{"formula": "B3NP2", "sg": "Imm2, No. 44", "case": "(1 0 0) surface plane, 7.5 Å thick", "xc": "SCAN", "E_vac − E_CBM [eV]": 4.64}
{"formula": "Cd2Zn2Se3Te", "sg": "Cm, No. 8", "case": "(0 1 0) surface plane, 4.2 Å thick", "xc": "PBE+D3", "E_vac − E_CBM [eV]": 3.36}
{"formula": "c-BAs", "case": "(1 1 0) surface plane, 16.9 Å thick", "xc": "PBEsol", "E_vac − E_CBM [eV]": 4.87}
{"formula": "zinc-blende AlP", "sg": "F-43m, No. 216", "case": "(1 1 0) surface plane, 9.7 Å thick", "xc": "PBEsol", "E_vac − E_CBM [eV]": 4.81}
{"formula": "monoclinic AlNbO4", "case": "(1 0 0) surface plane, 5.8 Å thick", "xc": "PBE", "E_vac − E_CBM [eV]": 3.83}
{"formula": "zinc-blende BP", "sg": "F-43m", "case": "(110) surface, 20.8 Å film", "xc": "r2SCAN+D3(BJ)", "E_vac − E_CBM [eV]": 5.07}
{"formula": "Pt4SSe7", "case": "sheet", "xc": "PBEsol", "remark": "doubtful", "E_vac − E_CBM [eV]": 4.37}
{"formula": "BiGaO3", "sg": "R3c, No. 161", "case": "(11-20) surface plane, 5.5 Å thick", "xc": "r2SCAN+rVV10", "E_vac − E_CBM [eV]": 2.58}